First-principles data

Nb2O5 with an amorphous structure, one N2 molecule, at one cell's bottleneck, in a ring of 7 Nb and 7 O atoms, centred 2 Å from the nearest atom of the undisturbed glass, closest contact N to O 2.38 Å / rev-vdW-DF2 on r²SCAN+rVV10 geometries (remark: not checked against measurements; a learned potential made the glass; bonds of the glass change; a lower path may be missing) / overall permeation barrier along the optimal minimum-energy path (MEP) through the glass, referenced to the isolated gas species: 2.28 eV
TiSi2O6 with an amorphous structure, one Cl2 molecule, at one cell's bottleneck, in a ring of 1 Ti, 5 Si and 6 O atoms, centred 1.86 Å from the nearest atom of the undisturbed glass, closest contact Cl to O 2.69 Å / r²SCAN+rVV10 (remark: not checked against measurements; a learned potential made the glass; for the intact gas, which may also react with the glass) / overall permeation barrier along the optimal minimum-energy path (MEP) through the glass, referenced to the isolated gas species: 1.96 eV / migration barrier from the lowest-energy site to the highest saddle point on the most favorable path through the glass: 2.41 eV / ΔE_ZPE for the barrier to permeation: 0.05 eV